First-principles data

[HSE06 (our DFT code)] oxygen adsorbed on +2%-strained Ni(111) with a subsurface Cu layer: adsorption energy of atomic oxygen at 1/4 monolayer coverage = -2.22 eV, work function shift at 1/4 ML coverage = 1.24 eV
[r2SCAN (VASP, free layers: 2, k points: 12, layers: 4, spin orbit: False)] oxygen on Pt(111) at +2% strain: adsorption energy of atomic oxygen at 1/4 monolayer coverage = -1.43 eV, differential adsorption energy of oxygen on going from 1/4 to 1/2 monolayer = -0.915 eV, work function shift at 1/4 ML coverage = 0.11 eV, surface-normal vibrational wavenumber of O at 1/4 ML = 457 1/cm
[r2SCAN (VASP, four layers)] O_ads on Os(0001) covered with one monolayer of Re (strain = +2%): adsorption energy of atomic oxygen at 1/4 monolayer coverage = -3.78 eV, differential adsorption energy of oxygen on going from 1/4 to 1/2 monolayer = -3.60 eV, work function shift at 1/4 ML coverage = -0.092 eV, surface-normal vibrational wavenumber of O at 1/4 ML = 546 1/cm
[HSE06 (our DFT code)] O on Rh(111): adsorption energy of atomic oxygen at 1/4 monolayer coverage = -1.65 eV, work function shift at 1/4 ML coverage = 1.06 eV
[r2SCAN (our DFT code, free layers: 2, k points: 12, layers: 4)] oxygen on Ir(111): adsorption energy of atomic oxygen at 1/4 monolayer coverage = -1.76 eV, differential adsorption energy of oxygen on going from 1/4 to 1/2 monolayer = -1.48 eV, differential E_ad of O (θ from 1/2 to 1 ML) = -0.527 eV, surface-normal vibrational wavenumber of O at 1/4 ML = 491 1/cm
[PET-MAD (a learned potential)] O_ads on Sc(0001) covered with one monolayer of Lu (strain = +7%): adsorption energy of atomic oxygen at 1/4 monolayer coverage = -7.30 eV, differential adsorption energy of oxygen on going from 1/4 to 1/2 monolayer = -7.07 eV, differential E_ad of O (θ from 1/2 to 1 ML) = -7.11 eV, surface-normal vibrational wavenumber of O at 1/4 ML = 335 1/cm
[the mean of r2SCAN and BEEF-vdW] oxygen on a monolayer of Al on Mo on Al(111) at +2% strain: adsorption energy of atomic oxygen at 1/4 monolayer coverage = -4.24 eV, differential adsorption energy of oxygen on going from 1/4 to 1/2 monolayer = -4.55 eV, work function shift at 1/4 ML coverage = -0.07 eV, surface-normal vibrational wavenumber of O at 1/4 ML = 366 1/cm, surface–subsurface layer swap energy with adsorbed O = 0.99 eV per atom
[PET-MAD (a learned potential)] oxygen on the (111) face of nickel with a layer of rhodium just beneath the top atomic layer: adsorption energy of atomic oxygen at 1/4 monolayer coverage = -3.94 eV, differential adsorption energy of oxygen on going from 1/4 to 1/2 monolayer = -2.73 eV, differential E_ad of O (θ from 1/2 to 1 ML) = -0.634 eV, surface-normal vibrational wavenumber of O at 1/4 ML = 554 1/cm
[the mean of r2SCAN and BEEF-vdW] O_ads on Ir(111) covered with one monolayer of Pd (strain = -2%): adsorption energy of atomic oxygen at 1/4 monolayer coverage = -0.949 eV, differential adsorption energy of oxygen on going from 1/4 to 1/2 monolayer = -0.152 eV, differential E_ad of O (θ from 1/2 to 1 ML) = 1.16 eV, work function shift at 1/4 ML coverage = 0.85 eV, surface-normal vibrational wavenumber of O at 1/4 ML = 467 1/cm, surface–subsurface layer swap energy with adsorbed O = -0.018 eV per atom
[PET-MAD (a learned potential)] O/Sc(0001) at +3% strain: adsorption energy of atomic oxygen at 1/4 monolayer coverage = -7.55 eV, differential adsorption energy of oxygen on going from 1/4 to 1/2 monolayer = -7.22 eV, differential E_ad of O (θ from 1/2 to 1 ML) = -7.18 eV, surface-normal vibrational wavenumber of O at 1/4 ML = 385 1/cm
[RPA (GPAW)] monolayer Ru/Pt(111) surface with adsorbed oxygen: adsorption energy of atomic oxygen at 1/4 monolayer coverage = -2.86 eV
[PET-MAD (a learned potential)] O/Al(111) at +2% strain: adsorption energy of atomic oxygen at 1/4 monolayer coverage = -5.42 eV, differential adsorption energy of oxygen on going from 1/4 to 1/2 monolayer = -5.78 eV, differential E_ad of O (θ from 1/2 to 1 ML) = -6.21 eV, surface-normal vibrational wavenumber of O at 1/4 ML = 376 1/cm
[BEEF-vdW (Quantum ESPRESSO)] oxygen on Fe(110) at -4% strain: adsorption energy of atomic oxygen at 1/4 monolayer coverage = -3.22 eV, differential adsorption energy of oxygen on going from 1/4 to 1/2 monolayer = -1.92 eV, differential E_ad of O (θ from 1/2 to 1 ML) = -1.08 eV, work function shift at 1/4 ML coverage = 0.43 eV
[r2SCAN (VASP)] O/W(110) at +4% strain: adsorption energy of atomic oxygen at 1/4 monolayer coverage = -4.37 eV, differential adsorption energy of oxygen on going from 1/4 to 1/2 monolayer = -4.35 eV, work function shift at 1/4 ML coverage = -0.08 eV, surface-normal vibrational wavenumber of O at 1/4 ML = 493 1/cm
[r2SCAN (our DFT code, free layers: 2, layers: 4)] oxygen on Pd(111) at -4% strain: adsorption energy of atomic oxygen at 1/4 monolayer coverage = -1.07 eV, differential adsorption energy of oxygen on going from 1/4 to 1/2 monolayer = -0.449 eV, differential E_ad of O (θ from 1/2 to 1 ML) = 1.27 eV, work function shift at 1/4 ML coverage = 0.56 eV, surface-normal vibrational wavenumber of O at 1/4 ML = 489 1/cm
[r2SCAN (VASP)] oxygen on a monolayer of Pd on Os(0001) at -3% strain: adsorption energy of atomic oxygen at 1/4 monolayer coverage = -1.00 eV, differential adsorption energy of oxygen on going from 1/4 to 1/2 monolayer = 0.0972 eV, differential E_ad of O (θ from 1/2 to 1 ML) = 1.34 eV, work function shift at 1/4 ML coverage = 1.16 eV, surface-normal vibrational wavenumber of O at 1/4 ML = 483 1/cm
[PET-MAD (a learned potential)] O_ads on Pt(111) covered with one monolayer of Mg (strain = +8.3%): adsorption energy of atomic oxygen at 1/4 monolayer coverage = -5.31 eV, differential adsorption energy of oxygen on going from 1/4 to 1/2 monolayer = -4.96 eV, differential E_ad of O (θ from 1/2 to 1 ML) = -3.75 eV, surface-normal vibrational wavenumber of O at 1/4 ML = 399 1/cm
[PET-MAD (a learned potential)] oxygen adsorbed on a single atomic layer of nickel over copper on ruthenium (0001) subjected to -4% strain: adsorption energy of atomic oxygen at 1/4 monolayer coverage = -4.02 eV, differential adsorption energy of oxygen on going from 1/4 to 1/2 monolayer = -3.16 eV, differential E_ad of O (θ from 1/2 to 1 ML) = -1.59 eV, surface-normal vibrational wavenumber of O at 1/4 ML = 473 1/cm
[the mean of r2SCAN and BEEF-vdW] oxygen on Ag(111) at +2% strain: adsorption energy of atomic oxygen at 1/4 monolayer coverage = -0.447 eV, differential adsorption energy of oxygen on going from 1/4 to 1/2 monolayer = 0.478 eV, differential E_ad of O (θ from 1/2 to 1 ML) = 1.52 eV, work function shift at 1/4 ML coverage = 1.15 eV, surface-normal vibrational wavenumber of O at 1/4 ML = 347 1/cm, surface–subsurface layer swap energy with adsorbed O = 0.00 eV per atom
[PET-MAD (a learned potential)] oxygen adsorbed on -3.5%-strained Rh(111) with a subsurface Ir layer: adsorption energy of atomic oxygen at 1/4 monolayer coverage = -2.69 eV, differential adsorption energy of oxygen on going from 1/4 to 1/2 monolayer = -2.29 eV, differential E_ad of O (θ from 1/2 to 1 ML) = -0.782 eV, surface-normal vibrational wavenumber of O at 1/4 ML = 532 1/cm
[PET-MAD (a learned potential)] O adsorbed on monolayer Pt on Ag/Pd(111): adsorption energy of atomic oxygen at 1/4 monolayer coverage = -1.81 eV, differential adsorption energy of oxygen on going from 1/4 to 1/2 monolayer = -0.976 eV, differential E_ad of O (θ from 1/2 to 1 ML) = 0.365 eV, surface-normal vibrational wavenumber of O at 1/4 ML = 462 1/cm
[r2SCAN (our DFT code)] oxygen adsorbed on a single atomic layer of molybdenum over platinum on rhenium (0001) subjected to -2% strain: adsorption energy of atomic oxygen at 1/4 monolayer coverage = -4.02 eV, differential adsorption energy of oxygen on going from 1/4 to 1/2 monolayer = -4.27 eV, differential E_ad of O (θ from 1/2 to 1 ML) = -3.81 eV, surface-normal vibrational wavenumber of O at 1/4 ML = 538 1/cm
[r2SCAN (our DFT code, four layers)] oxygen on Nb(110) at +1% strain: adsorption energy of atomic oxygen at 1/4 monolayer coverage = -5.06 eV, differential adsorption energy of oxygen on going from 1/4 to 1/2 monolayer = -4.82 eV, work function shift at 1/4 ML coverage = -0.18 eV, surface-normal vibrational wavenumber of O at 1/4 ML = 477 1/cm
[PET-MAD (a learned potential)] O adsorbed on monolayer Co on Ni/Cu(111): adsorption energy of atomic oxygen at 1/4 monolayer coverage = -4.42 eV, differential adsorption energy of oxygen on going from 1/4 to 1/2 monolayer = -3.80 eV, differential E_ad of O (θ from 1/2 to 1 ML) = -2.90 eV, surface-normal vibrational wavenumber of O at 1/4 ML = 505 1/cm
[r2SCAN (VASP, four layers)] O/Cu(111) at +2.7% strain: adsorption energy of atomic oxygen at 1/4 monolayer coverage = -1.84 eV, differential adsorption energy of oxygen on going from 1/4 to 1/2 monolayer = -0.581 eV, differential E_ad of O (θ from 1/2 to 1 ML) = 0.842 eV
[r2SCAN (our DFT code)] oxygen on Ti(0001): adsorption energy of atomic oxygen at 1/4 monolayer coverage = -6.39 eV, work function shift at 1/4 ML coverage = -0.18 eV
[r2SCAN (VASP, four layers)] O/Zr(0001) at -2% strain: adsorption energy of atomic oxygen at 1/4 monolayer coverage = -6.19 eV, work function shift at 1/4 ML coverage = -0.20 eV, surface-normal vibrational wavenumber of O at 1/4 ML = 429 1/cm
[r2SCAN (our DFT code)] O/V(110) at -2% strain: adsorption energy of atomic oxygen at 1/4 monolayer coverage = -5.44 eV, differential adsorption energy of oxygen on going from 1/4 to 1/2 monolayer = -4.71 eV, differential E_ad of O (θ from 1/2 to 1 ML) = -3.57 eV, work function shift at 1/4 ML coverage = -0.21 eV, surface-normal vibrational wavenumber of O at 1/4 ML = 528 1/cm
[BEEF-vdW (Quantum ESPRESSO)] oxygen adsorbed on a single atomic layer of platinum over rhodium on ruthenium (0001) subjected to +2% strain: adsorption energy of atomic oxygen at 1/4 monolayer coverage = -0.712 eV, differential adsorption energy of oxygen on going from 1/4 to 1/2 monolayer = -0.194 eV, differential E_ad of O (θ from 1/2 to 1 ML) = 0.654 eV, surface-normal vibrational wavenumber of O at 1/4 ML = 433 1/cm
[PET-MAD (a learned potential)] O adsorbed on monolayer Al on Os/Ir(111): adsorption energy of atomic oxygen at 1/4 monolayer coverage = -5.42 eV, differential adsorption energy of oxygen on going from 1/4 to 1/2 monolayer = -5.43 eV, differential E_ad of O (θ from 1/2 to 1 ML) = -6.07 eV, surface-normal vibrational wavenumber of O at 1/4 ML = 486 1/cm
[r2SCAN (VASP, free layers: 2, k points: 12, layers: 4, spin orbit: False)] O_ads on Ru(0001) covered with one monolayer of Ir (strain = -3%): adsorption energy of atomic oxygen at 1/4 monolayer coverage = -1.42 eV, differential adsorption energy of oxygen on going from 1/4 to 1/2 monolayer = -0.889 eV, work function shift at 1/4 ML coverage = 0.35 eV, surface-normal vibrational wavenumber of O at 1/4 ML = 531 1/cm
[PET-MAD (a learned potential)] O/Be(0001) at -4.5% strain: adsorption energy of atomic oxygen at 1/4 monolayer coverage = -4.22 eV, differential adsorption energy of oxygen on going from 1/4 to 1/2 monolayer = -3.62 eV, differential E_ad of O (θ from 1/2 to 1 ML) = -0.717 eV, surface-normal vibrational wavenumber of O at 1/4 ML = 547 1/cm